DFT results

crystal, symmetry, case, theory, result, measured
monoclinic Au2PTe3I2, Pm, -, DFT-PBEsol, volume 28 Å³/atom, -
rhombohedral YLuAl2O6, R32, -, MACE-MPA-0 (machine-learned potential), highest zone-centre vibration of the computed cell 753.8 cm⁻¹, -
zincblende gallium nitride (110) surface, F-43m, 6.4 Å film, HSE06@PBE, calculated band gap 2.8 eV, "bulk GaN (cubic, F-43m): band gap 3.3 eV"
hexagonal ordered W0.5Mo0.5Se2, P-6m2, "neutral W antisite on the Mo site, 24-atom cell, from the pure elements", PET-OMat-S+D3(BJ) (machine-learned potential), formation energy 0.4 eV, -
cubic manganese ditelluride, Pa-3, -, DFT (LDA), lattice constant a 6.212 Å, -
tungsten disulfide, -, nanosheet, hybrid DFT (HSE06), electron affinity 3.6 eV, -
orthorhombic Pt2Pd4Si3, Amm2, "Zn on the Pd site (site 1 of 3), 1 in 16", DFT-PBEsol, lattice constant a 3.518 Å; lattice constant b 11.23 Å; lattice constant c 6.432 Å; mean distance from the doped site to its 4 nearest neighbours 2.544 Å; change in volume per atom 0.181 %, -
orthorhombic RhCo, Amm2, "Mn on the Co site, under -1.2% of biaxial strain in the (10-10) plane, 1 in 16", DFT-PBEsol, density of states within about 0.4 eV of the Fermi level 1.296 states/eV per atom; spin polarisation near the Fermi level 2.08 %; net spin moment of the cell 34.58 μB; largest spin moment on one atom 1.900 μB, -
trigonal Ge3C (11-20) surface, P3m1, 7.3 Å film, PET-MAD-S 1.6 (machine-learned potential), surface energy 0.6 J/m2, -
θ-aluminum oxide (100) surface, C2/m, 17.2 Å film, DFT-PBEsol, mean distance to the nearest neighbour 1.798 Å; distance between the film's outermost nuclei 15.42 Å; shortest distance between two atoms 1.759 Å, -
trigonal SnPtSe4, P-3m1, "Ga on the Sn site, 1 in 4", rVV10, substitution energy 0.0 eV, -
tetragonal Fe2Pt3Ni3, P4mm, -, DFT-PBE, lattice constant a 3.796 Å; lattice constant c 7.307 Å, -